- baddeleyite-type HfO2, complex formed by an Y dopant on a Hf site and a Mg dopant on a Hf site, charge 0, spin 1/2, about C1 symmetry, nucleus: O with 1 O at 1.32 Å, 1 Hf at 2.26 Å and 1 Y at 2.39 Å, 1.32 Å from the atom with the most spin: r2SCAN on HSE06 geometries (remark: the sign means little, as η is near 1) ¹⁷O quadrupole coupling constant -14.9 MHz